Computed values

ZnHg2Pd5Mg2 (P4/mmm, tetragonal) by GGA-PBEsol => direction-averaged CLTE (PBEsol, full QHA, T = 300 K) 16.4 ppm/K, fraction of the positive thermal expansion canceled by negative-Grüneisen modes at 300 K (PBEsol) 0.0 %
CaZn (Pm-3m) by GGA-PBEsol => direction-averaged CLTE (PBEsol, full QHA, T = 300 K) 23.9 ppm/K, fraction of the positive thermal expansion canceled by negative-Grüneisen modes at 300 K (PBEsol) 0.0 %, magnitude of (∂P/∂T)_V at 300 K from PBEsol 2.35 MPa/K
PbAu3Ca3As2 (P-62m, hexagonal) by PBEsol, fully quasi-harmonic => direction-averaged CLTE (PBEsol, full QHA, T = 300 K) 21.5 ppm/K
GaZnCu2 (Pmmn, orthorhombic) by GGA-PBEsol => direction-averaged CLTE (PBEsol, full QHA, T = 300 K) 21.9 ppm/K, proportion of the positive thermal expansion contribution cancelled by negative-Grüneisen phonons at 300 K in PBEsol 0.0 %
Al9Os3Pa2 (Cmcm, orthorhombic) by GGA-PBEsol => direction-averaged CLTE (PBEsol, full QHA, T = 300 K) 8.4 ppm/K, proportion of the positive thermal expansion contribution cancelled by negative-Grüneisen phonons at 300 K in PBEsol 0.0 %
Bi3Zr5Sb (P63/mcm, hexagonal) by GGA-PBEsol => direction-averaged CLTE (PBEsol, full QHA, T = 300 K) 12.4 ppm/K, fraction of the positive thermal expansion canceled by negative-Grüneisen modes at 300 K (PBEsol) 0.0 %
zinc-blende gallium arsenide by GGA-PBEsol => direction-averaged CLTE (PBEsol, full QHA, T = 300 K) 6.5 ppm/K, fraction of the positive thermal expansion canceled by negative-Grüneisen modes at 300 K (PBEsol) 14 % [expt.: linear thermal expansion coefficient 6 10⁻⁶/K (298 K)]
CdAg (Pnma, orthorhombic) by PBEsol, fully quasi-harmonic => direction-averaged CLTE (PBEsol, full QHA, T = 300 K) 26.2 ppm/K [expt.: CdAg (Pm-3m): linear thermal expansion coefficient 20 10⁻⁶/K (293 K)]
Sn2Zr5Sc (I4/mmm, tetragonal) by GGA-PBEsol => direction-averaged CLTE (PBEsol, full QHA, T = 300 K) 9.6 ppm/K, fraction of the positive thermal expansion canceled by negative-Grüneisen modes at 300 K (PBEsol) 0.0 %
TcYB2 (Pnma, orthorhombic) by GGA-PBEsol => direction-averaged CLTE (PBEsol, full QHA, T = 300 K) 6.5 ppm/K, fraction of the positive thermal expansion canceled by negative-Grüneisen modes at 300 K (PBEsol) 0.0 %
Al8Au (Cmmm, orthorhombic) by GGA-PBEsol => direction-averaged CLTE (PBEsol, full QHA, T = 300 K) 19.5 ppm/K, fraction of the positive thermal expansion canceled by negative-Grüneisen modes at 300 K (PBEsol) 0.0 %, mismatch in average coefficient of linear thermal expansion (CLTE) at 300 K against a reference of 21 × 10⁻⁶/K (PBEsol) 3.4 ppm/K
PrNdSb2 (R-3m) by GGA-PBEsol => direction-averaged CLTE (PBEsol, full QHA, T = 300 K) 10.8 ppm/K, proportion of the positive thermal expansion contribution cancelled by negative-Grüneisen phonons at 300 K in PBEsol 1 %
AlGa4GeSb4 (I-4, tetragonal) by GGA-PBEsol => direction-averaged CLTE (PBEsol, full QHA, T = 300 K) 6.3 ppm/K, fraction of the positive thermal expansion canceled by negative-Grüneisen modes at 300 K (PBEsol) 31 %
thiospinel Hf2CuS4 by GGA-PBEsol => direction-averaged CLTE (PBEsol, full QHA, T = 300 K) 8.1 ppm/K, fraction of the positive thermal expansion canceled by negative-Grüneisen modes at 300 K (PBEsol) 5 %
Th5La3P8 (R-3m, rhombohedral) by GGA-PBEsol => direction-averaged CLTE (PBEsol, full QHA, T = 300 K) 6.9 ppm/K, fraction of the positive thermal expansion canceled by negative-Grüneisen modes at 300 K (PBEsol) 2 %
Tl3Sr (Pm-3m, cubic) by GGA-PBEsol => direction-averaged CLTE (PBEsol, full QHA, T = 300 K) 45.2 ppm/K, fraction of the positive thermal expansion canceled by negative-Grüneisen modes at 300 K (PBEsol) 0.0 %, adiabatic compression heating coefficient at 300 K calculated with PBEsol 19.8 K/GPa
YNiC (P42/mmc) by GGA-PBEsol => direction-averaged CLTE (PBEsol, full QHA, T = 300 K) 6.2 ppm/K, fraction of the positive thermal expansion canceled by negative-Grüneisen modes at 300 K (PBEsol) 0.0 %
Zn2Tm (Imma, orthorhombic) by GGA-PBEsol => direction-averaged CLTE (PBEsol, full QHA, T = 300 K) 16.2 ppm/K, fraction of the positive thermal expansion canceled by negative-Grüneisen modes at 300 K (PBEsol) 0.0 %
Nb2BN (Cmcm, orthorhombic) by PBEsol, fully quasi-harmonic => direction-averaged CLTE (PBEsol, full QHA, T = 300 K) 6.0 ppm/K
Hf6IrAl2 (P-62m) by GGA-PBEsol => direction-averaged CLTE (PBEsol, full QHA, T = 300 K) 8.7 ppm/K, fraction of the positive thermal expansion canceled by negative-Grüneisen modes at 300 K (PBEsol) 0.0 %, magnitude of (∂P/∂T)_V at 300 K from PBEsol 3.14 MPa/K
Ti2CP (P63/mmc, hexagonal) by PBEsol, fully quasi-harmonic => direction-averaged CLTE (PBEsol, full QHA, T = 300 K) 7.0 ppm/K
alpha-ZrSi (Pnma) by PBEsol, fully quasi-harmonic => direction-averaged CLTE (PBEsol, full QHA, T = 300 K) 7.4 ppm/K [expt.: ZrSi (phase not stated): linear thermal expansion coefficient 8.3 10⁻⁶/K]
L12 TiPt3 (Pm-3m) by GGA-PBEsol => direction-averaged CLTE (PBEsol, full QHA, T = 300 K) 9.2 ppm/K, fraction of the positive thermal expansion canceled by negative-Grüneisen modes at 300 K (PBEsol) 0.0 %, mismatch in average coefficient of linear thermal expansion (CLTE) between 300 and 1000 K against a reference of 8 × 10⁻⁶/K (PBEsol) 1.0 ppm/K
Ga3Mo2Hf3H (P63/mcm, hexagonal) by GGA-PBEsol => direction-averaged CLTE (PBEsol, full QHA, T = 300 K) 10.4 ppm/K, fraction of the positive thermal expansion canceled by negative-Grüneisen modes at 300 K (PBEsol) 0.0 %